DFT (r2SCAN) predicts that ScHf₄NbTc₂O (P4/mmm) has a net spin moment of 0.00 μ_B/atom.
r2SCAN+rVV10 gives GePo (R3m) a net spin moment of 0.00 μ_B/atom.
DFT (r2SCAN) predicts that Na₄PoO₅ (P-1) has a net spin moment of 0.00 μ_B/atom.
PBE0 gives Lu3Al5O12 (Ia-3d) a net spin moment of 0.00 μ_B/atom.
vdW-DF-cx predicts that Sr₃Rh (C2/m) has a net spin moment of 0.00 μ_B/atom.
DFT (r2SCAN) predicts that LaAgZnTeO₆ (P2₁) has a net spin moment of 0.00 μ_B/atom.
r2SCAN+U gives CrTaO4 (Imma) a net spin moment of 0.00 μ_B/atom.
r2SCAN+U predicts that Co₂V₂O₇ (P-1) (remark: the magnetic order is undecided) has a net spin moment of 0.27 μ_B/atom.
r2SCAN+U predicts that MnRh₂O₄ (Pnma) has a net spin moment of 0.00 μ_B/atom.
DFT (r2SCAN) gives AlCrP₂O₂N₄ (Pmc2₁) a net spin moment of 0.00 μ_B/atom.
DFT (r2SCAN) predicts that RbBiMo2O8 (P-3m1) has a net spin moment of 0.00 μ_B/atom.
hybrid DFT (HSE06) predicts that La₂ScGa₅O₁₂ (C2) has a net spin moment of 0.00 μ_B/atom.
DFT (r2SCAN) gives Hf2Ta2C2AsP (R3m) a net spin moment of 0.00 μ_B/atom.
hybrid DFT (HSE06) predicts that LuVIr2Sb2 (I-42d) has a net spin moment of 0.00 μ_B/atom.
r2SCAN+rVV10 predicts that MgSe₂O₅ (Pbcn) has a net spin moment of 0.00 μ_B/atom.
r2SCANh gives Cs2Au2CdP2 (C2/m) a net spin moment of 0.00 μ_B/atom.